{"formula": "HfVS₄", "sg": "C2/m", "case": "isolated sheet, 1 ML", "xc": "PBE+D3(BJ)", "WF [eV]": 5.82}
{"formula": "2H-GaSb (101̄0)", "case": "15.2-Å-thick slab", "xc": "PET-OMat-S+D3(BJ) (machine-learned potential)", "surface formation energy [J m⁻²]": 0.59}
{"formula": "vacancy-ordered double perovskite Cs₂SnBr₆ (111)", "case": "6.2-Å-thick slab", "xc": "PBEsol", "calculated band gap Eg [eV]": 1.77}
{"formula": "Pb₅SeTe₄", "sg": "I4/mmm", "case": "neutral antisite lead on the tellurium sublattice (site 2 of 2), 30-atom host supercell", "xc": "LDA", "calculated energy gap between occupied and unoccupied states [eV]": 0.000}
{"formula": "HfTiSi₂", "sg": "Pmc2₁", "case": "neutral hafnium monovacancy (site 1 of 2), 32-atom host supercell", "xc": "LDA", "average outward displacement of the defect's nearest neighbors [Å]": -0.083, "maximum host-atom displacement [Å]": 0.125}
{"formula": "AuCuSn2", "sg": "P-3m1", "xc": "PET-OMat-S (machine-learned potential)", "enthalpy of formation [eV atom⁻¹]": -0.13}
{"formula": "ZrSiC₂ (112̄0)", "sg": "R3m", "case": "8.3-Å-thick slab", "xc": "PBE", "surface formation energy [J m⁻²]": 1.28}
{"formula": "Ge3H", "case": "sheet, with Br for the outermost H", "xc": "r2SCAN", "electron affinity [eV]": 5.44}
{"formula": "C15 ZrV₂", "case": "titanium incorporated on the zirconium sublattice, 1 out of 8", "xc": "PBEsol", "substitution energy [eV]": 0.16}
{"formula": "RbGaF4", "case": "(100) film, about 7 Å thick (on the ordered crystal's own axes), with Cl for the outermost F", "xc": "HSE06@PBE", "calculated min. direct gap [eV]": 6.876}
{"formula": "6H-PbI₂", "sg": "P3m1", "case": "selenium incorporated on the iodine sublattice (site 3 of 6), 1 out of 24", "xc": "r2SCAN+rVV10", "net spin magnetic moment per cell [μB]": 1, "highest spin magnetic moment among all atomic sites [μB]": 0.303}
{"formula": "TiTaNbC₃ (110)", "sg": "I4mm", "case": "8.9-Å-thick slab", "xc": "r2SCAN+rVV10", "electronic density of states near the Fermi level (within about 0.2 eV) [states/eV per atom]": 0.244}